compound	space group	case	method	remark	result
A-lanthanum oxide	-	substitutional iron on the lanthanum site (Fe_La), total magnetic moment 4 μB for q = -1 and 3 μB for q = -2	HSE06	it has rearranged away from the named sites; the host also self-traps holes; such energies were too low in their lab check	Eem^vert (h⁺ capture, initial q = -2) 2.71 eV
NH₃* dissociation to NH₂* and H* on the Ir(111) surface at a Cp precoverage of 1.9 nm⁻²	-	cell cross-section 1.61 nm^2	RPBE//rev-vdW-DF2	the layer rearranges into a lower form than its reference; the layer has a lower arrangement that the search missed	reverse reaction barrier with respect to separately adsorbed products 0.85 eV
CuInP2S6-type monolayer of CuGaP2S6 in its polar form	-	the polar form is taken with its dipole pointing up, doped by two symmetric gates, carriers at 300 K, atoms held fixed	PBEsol	not checked against measurements; rough if the carriers fill a light pocket	Fermi level relative to the valence band maximum at a hole density of 10×10¹³ cm⁻² -96 meV; Fermi level relative to the valence band maximum at a hole density of 3×10¹³ cm⁻² -23 meV; Fermi level relative to the valence band maximum at a hole density of 1×10¹³ cm⁻² 17 meV; Fermi energy minus conduction-band-edge energy for a 2D electron concentration of 1×10¹³ cm⁻² 78 meV; Fermi energy minus conduction-band-edge energy for a 2D electron concentration of 3×10¹³ cm⁻² 204 meV
Ru(acac)2(CO)2 adsorbed on Ru(10-15) precovered with 5.9 NH per nm²	-	1.69 nm² cell, acac: acetylacetonate	RPBE//rev-vdW-DF2	the same calculation in rev-vdW-DF2 missed its lab check on clean surfaces; an adsorbed state may be short-lived; the search may have missed a lower arrangement of the layer	change in adsorption energy relative to the clean surface (positive = weaker binding) 0.81 eV
(101) surface of α-cristobalite SiO₂ with a single-silanol density of 4.9 nm⁻²	-	Zn atom (bonded to 2 O of the surface) of the adsorbed product of the step O-ZnCl* + H → O-Zn* + HCl (earlier: ZnCl2 binds at O-H and loses Cl as HCl), adsorbed at a surface density of 0.61 × 10¹⁴ per cm²	HSE06 ΔSCF on r²SCAN+rVV10 geometries	its lab check passed, but had no case like this; its calibration, in a metal, may not carry over; the product may have lower forms; about the mean of a spin-split line	Zn 2p3/2 core ionization energy (relative to the vacuum level of the surface with no adsorbate, calibrated using one experimental peak) 1028.75 eV
hydroxylated (0001) surface of α-Al₂O₃ with a bridging OH density of 15.3 nm⁻²	-	Al atom (bonded to 3 O, and to O of the surface) of intact adsorbed Al(OMe)3, adsorbed at a surface density of 0.73 × 10¹⁴ per cm²	HSE06 ΔSCF on r²SCAN+rVV10 geometries	its lab check passed, but had no case like this; its calibration, in a metal, may not carry over	Al 2p3/2 core ionization energy (relative to the vacuum level of the surface with no adsorbate, calibrated using one experimental peak) 78.28 eV
interstitial oxygen near the interface between amorphous Al₂O₃ and the underlying amorphous InGaZnO₄	-	5.0 Å deep in the amorphous Al₂O₃ measured from interface #2, number of bonds: 1 to O for charge +2 e, 3 to Al for charge -2 e	HISS	one site in one model; its depth differs with its charge; the same calculation in HSE06 missed its lab check	(0/-2) charge transition level above the VBM of amorphous InGaZnO₄ 2.69 eV
H-terminated Ge(110)	-	neutral Pb atom on Ge's site, periodic surface cell, 1.36 nm²	r²SCAN+rVV10	this method missed its lab check	ΔE_seg(L6→L1, the top layer), negative for favourable segregation 0.13 eV; ΔE_seg(L6→L2), negative for favourable segregation -0.08 eV; total-energy difference E_3rd layer − E_6th layer -0.02 eV; ΔE(6→4), negative when favorable -0.01 eV
elementary step Al(CH₃CH(CH₂)CH₃)2Cl* → Al(CH₃CH(CH₂)CH₃)2* + Cl* over the Al–Ru-terminated (110) surface of RuAl	-	-	r²SCAN+rVV10//rev-vdW-DF2	the same calculation in rev-vdW-DF2 missed its lab check; the slab's lower magnetic state isn't used	activation energy from the adsorbed reactant 0.35 eV; transition-state energy referenced to the vapor-phase reactant -2.61 eV
C	Fd-3m	Fe on C's site, in its lowest form at each charge	HSE06	-	lowest diagonal component of the elastic dipole tensor in its principal axes, for charge state -1 and a Fermi level at the valence band edge (positive if it swells the crystal) 21.4 eV; elastic dipole tensor, middle principal component, q = -1, EF at VBM, positive if the defect expands the lattice 21.4 eV; P_max(q = -1, EF = E_VBM), largest eigenvalue of the elastic dipole tensor (positive = expansion) 32.8 eV
adsorbate-free In₂O₃(111) in the bixbyite structure	-	Cl atom (bonded to Mo, and to In of the surface) of intact adsorbed MoO2Cl2, adsorbed at a surface density of 0.56 × 10¹⁴ per cm²	r²SCAN ΔSCF on r²SCAN+rVV10 geometries	not checked against measurements; at best metastable, as a reacted form is lower	Cl 2p3/2 BE shift (reference: Cl attached to Mo in MoO₂Cl₂ vapor) -2.01 eV; Cl 2p3/2 BE shift, initial-state part (reference: Cl bonded to Mo in gas-phase MoO₂Cl₂) -0.58 eV; screening contribution to the Cl 2p3/2 binding energy shift with respect to Cl bound to Mo in gaseous MoO₂Cl₂ -1.43 eV
SiO₂ film on Si₃N₄	-	O atom (bonded to 1 Si at 1.62 Å and 1 As at 1.90 Å with an angle of 119°; bonded to the added As; 0.8 Å into the amorphous Si3N4 from the interface) at a Si dangling bond (backed by two N and one O) with As in place of the Si (charge -2; at the interface) in a stack	HSE06 ΔSCF	atoms' shifts narrowly missed their lab check; one small model of the interface	O 1s core-level shift relative to the same atom in the defect-free structure -2.64 eV
β-silicon nitride	P6₃/m, No. 176	magnesium–silicon complex (Mg_Si–Si_N), charge 0, spin 1/2, on the N site with 3 Si at a mean 1.73 Å, about Cs symmetry, nucleus: Si with 3 N at 1.74 to 1.77 Å and 1 Mg at 2.45 Å, 3.11 Å from the atom with the most spin	PBEsol on HSE06 geometries	-	spin density integrated over the atom's Voronoi cell 0.246 electrons
gaseous MgCp(tBu)	-	name: (tert-butyl)(cyclopentadienyl)magnesium	binary-encounter-Bethe (BEB) theory on G0W0 levels//ωB97X-D3(BJ)	not checked against measurements	total electron-impact ionization cross section at 8 eV 0.0145 Å²; total electron-impact ionization cross section at 10 eV 0.904 Å²; total electron-impact ionization cross section at 12 eV 2.27 Å²; total electron-impact ionization cross section at 15 eV 5.31 Å²; total electron-impact ionization cross section at 20 eV 11.5 Å²; total electron-impact ionization cross section at 30 eV 20.0 Å²
a shorted capacitor of polar (Pca21) ZrO2 (001) between O-ended IrO2(100) electrodes	-	8 cation planes thick, rutile IrO2 strained to fit the film, single domain, polarization counted from cubic fluorite, polarized from bottom to top, with one O moved from the film's outermost layer into the electrode at the bottom interface, one per 80 Å², neutral cell	spin-polarized r²SCAN+rVV10 on geometries relaxed without spin	the same calculation in r2SCAN+rVV10 missed its lab check; an electrode reconstructed; the film didn't stay uniform, so its phase and any polarization are only the starting ones	energy to remove that O from the film and insert it into the electrode 5.84 eV
MgO (magnesium oxide)	Fm3̄m, No. 225	substitutional iron on the magnesium site (Fe_Mg), total magnetic moment 4 μB for q = +2 and 5 μB for q = +1	r2SCAN	-	total mass-weighted distortion ΔQ (+2/+1) 1.47 amu^½ Å; maximum ionic displacement between the +2 and +1 charge states 0.15 angstrom
InP (indium phosphide)	F4̄3m, No. 216	periodically ordered alloy containing 1 Ge_In per 8 In lattice sites, electrically neutral F4̄3m cell of In₇GeP₈, tensile test along [111], fully relaxed apart from the imposed strain	r2SCAN	-	true stress at 15% elongation 11.1 GPa; true stress at 17.5% elongation 11.6 GPa; true stress at 20% elongation 11.3 GPa
amorphous AlOF (a-AlOF)	-	ligand transfer F* + Ga(CH3)3 → CH3* + GaF(CH3)2, which hands CH3 to a top Al atom (originally bonded to 4 F and 2 O), 1.39 nm^2 surface supercell	HSE06-D3(BJ)//r²SCAN+rVV10	not checked against measurements; one site of one small amorphous model; the ligand ends on another atom; the starting site has a lower form	energy of reaction between the separated reactants and the separated products 0.85 eV; reaction energy of the product desorption step 1.08 eV
the gas-phase oxidative addition MoCp2 + CH3OH → MoH(CH3O)Cp2	-	-	ωB97M-V//ωB97X-D3(BJ)	this method missed its lab check on transition metals' reaction enthalpies	ΔG_rxn (100 °C, 1 bar) -5.6 kJ mol⁻¹; ΔG_rxn (200 °C, 1 bar) 13.0 kJ mol⁻¹; ΔG_rxn (300 °C, 1 bar) 31.4 kJ mol⁻¹
As₂Se₃ (arsenic triselenide)	C2/m, No. 12	substitutional niobium on the arsenic site (Nb_As), 4i Wyckoff site, 6 Se neighbours, mean distance 2.68 Å	r²SCAN+rVV10	the spin is unsure	unpaired electron count at charge +2 0.0; unpaired electron count at charge +1 1; unpaired electron count at charge -1 1; unpaired electron count at charge -2 0.0; m_loc(Nb), q = +1, PAW-sphere projection 0.70 μB; m_loc(Nb), q = -1, PAW-sphere projection 0.73 μB
amorphous 1:1:2 indium-gallium-zinc oxide	-	O atom (neighbours Ga at 1.86 Å (which has 4 O), Zn at 2.07 Å (4 O), Zn at 2.19 Å (4 O), In at 2.20 Å (5 O); 2.89 Å from the defect) at an O vacancy (charge 0; the missing O was bonded to 1 In, 1 Ga and 2 Zn; nearest metals Zn at 1.8 Å, In at 1.9 Å, Zn at 1.9 Å, Ga at 2.5 Å and Zn at 3.4 Å), 1 eV broadening, energies calibrated against the measured ZnO peak	LAK with a full core hole on r²SCAN geometries	not checked against measurements; a learned potential made the glass	O K-edge XANES peak height (absolute cross section, peak 1 of 2) 1.28 Mb; σ_peak (O K-edge, 2nd of 2 peaks) 1.02 Mb
O_i defect in amorphous In-Ga-Zn oxide, cation ratio In:Ga:Zn = 3:1:1	-	at a site where it rests at charge 0 as a peroxide ion, with O bonded to Zn at 2.00 Å, In at 2.19 Å, In at 2.21 Å, and O bonded to In at 2.33 Å, In at 2.42 Å, Zn at 2.50 Å, In at 2.55 Å	HSE06	a learned potential made the glass; not checked against measurements, and a related check on crystals missed; a single hole may be bound too weakly; one site in one model; includes a lasting rearrangement of the glass	transition level ε(-2/-1) measured down from the CBM 0.85 eV; transition level ε(-2/-1) measured from the VBM 1.26 eV
Mo(110), with half a layer of O in threefold hollows (2×1)	-	one impact of a neutral 25 eV Ar atom, incident along the normal, aimed at a point 0.1 Å from the middle of the widest gap between the top atoms, on a line that passes 1.57 Å from Mo 0.1 Å below the top and 1.60 Å from Mo 0.1 Å below the top, slab at 0 K, depths below the host's highest atom, negative above it	r²SCAN molecular dynamics	one trajectory, not a mean	kinetic energy of the projectile at t = 1.2 fs 25.03 eV; kinetic energy of the projectile at t = 7.1 fs 24.96 eV; kinetic energy of the projectile at t = 13 fs 24.56 eV; kinetic energy of the projectile at t = 19.1 fs 23.03 eV; kinetic energy of the projectile at t = 25.4 fs 18.22 eV; kinetic energy of the projectile at t = 31.5 fs 9.59 eV
a parallel bilayer of CdI2-type PbCl2 in AbC AbC stacking	-	sites lettered from the bottom, anions in capitals	r²SCAN+rVV10	not checked against measurements	VBM at K relative to the vacuum level above -7.497 eV; layer-resolved VBM weight (layer 1, numbered bottom to top) 50 %; layer-resolved VBM weight (layer 2, numbered bottom to top) 50 %; EC(Γ) − E_vac,top -4.202 eV; share of the CBM partial charge density in layer 1 from the bottom 50 %; share of the CBM partial charge density in layer 2 from the bottom 50 %